Calculated properties

Sn₃AgPt₂Zr₂Tm (P3m1) by r2SCAN+rVV10 → formation enthalpy -0.9 eV atom⁻¹
wurtzite aluminum arsenide (P6₃mc) by HSE06+D3 → formation enthalpy -0.5 eV atom⁻¹; vs measured: AlAs (cubic, F-43m): formation enthalpy = -116.3 kJ/mol (298 K)
Sc₃Se₂S₂ (C2/m) by r2SCAN+rVV10 → formation enthalpy -2.1 eV atom⁻¹
HgZn₂PdO₄ (mercury zinc palladium oxide) (P2/m) by r²SCAN → formation enthalpy -0.9 eV atom⁻¹
ZnLi₂GeS₄ (I4̄) by r²SCAN → formation enthalpy -1.0 eV atom⁻¹
TiNb4 (I4/m) by r²SCAN → formation enthalpy 0.0 eV atom⁻¹
Fe₄V₂GeSi (Pmmm) by r²SCAN → formation enthalpy -0.2 eV atom⁻¹
GaTeI (Pmn21) by HSE06+D3 → formation enthalpy -0.5 eV atom⁻¹
Ge₂Te₃ (C2), no spin by r2SCAN+rVV10 → formation enthalpy 0.0 eV atom⁻¹
BaPt₂P (barium platinum phosphide) (I4₁/amd) by r2SCAN+rVV10 → formation enthalpy -1.0 eV atom⁻¹
TbFe₆Sn₄ intermetallic (R3̄m) by r²SCAN → formation enthalpy 0.0 eV atom⁻¹
Nb2Ge (I4/mcm) by r²SCAN → formation enthalpy -0.4 eV atom⁻¹
cesium germanium chloride (P2₁/c) by r2SCAN+rVV10 → formation enthalpy -1.6 eV atom⁻¹
ReB2-type ruthenium diboride (P6₃/mmc) by HSE06+D3 → formation enthalpy -0.4 eV atom⁻¹
CuBe₃GaO₅ (copper beryllium gallium oxide) (R3m) by r²SCAN → formation enthalpy -2.3 eV atom⁻¹
hexafluoroethane (R3̄) by r2SCAN+rVV10 → formation enthalpy -1.8 eV atom⁻¹
Ba2AgO3 (Immm) by PBEsol → formation enthalpy -1.9 eV atom⁻¹
YAlSi2O4N2 (C2/c) by r²SCAN → formation enthalpy -2.7 eV atom⁻¹
Ba3SiTe4Br2 (Cmc21) by r²SCAN → formation enthalpy -1.6 eV atom⁻¹
Ta₃Bi intermetallic (Pm3̄n) by r2SCAN+rVV10 → formation enthalpy 0.2 eV atom⁻¹
YHf intermetallic (P4/nmm) by r2SCAN+D4 → formation enthalpy 0.2 eV atom⁻¹
Zr₃PtAl₂N (zirconium platinum aluminum nitride) (Fd3̄m) by PBEsol → formation enthalpy -1.3 eV atom⁻¹
Gd₃YO₆ (gadolinium yttrium oxide) (Ia3̄) by r²SCAN → formation enthalpy -3.8 eV atom⁻¹
samarium disulfide (C2/m) by r²SCAN → formation enthalpy -2.0 eV atom⁻¹
SrO₃ (strontium oxide) (Aea2) by r²SCAN → formation enthalpy -1.5 eV atom⁻¹
K₂Co₂S₃O₁₂ (P2₁) by r2SCAN+U → formation enthalpy -1.8 eV atom⁻¹
germanium ditelluride (Pna2₁), no spin by r2SCAN+rVV10 → formation enthalpy 0.0 eV atom⁻¹
BaGa2O4 (P-31m) by r2SCANh → formation enthalpy -2.5 eV atom⁻¹
CuSiP (R3m) by HSE06 → formation enthalpy 0.0 eV atom⁻¹
Cs5V2Se6 (C2/m) by PBEsol → formation enthalpy -1.0 eV atom⁻¹
NbNi₂Zn intermetallic (Fm3̄m) by revTPSS → formation enthalpy -0.2 eV atom⁻¹
potassium osmate (Pbam) by r2SCAN+rVV10 → formation enthalpy -1.6 eV atom⁻¹